- Sc8GeAs3Se4 in R-3m, No. 166: r2SCAN meta-GGA ε′(633 nm) 6.6, imaginary relative permittivity (2nk) at 633 nm 9.0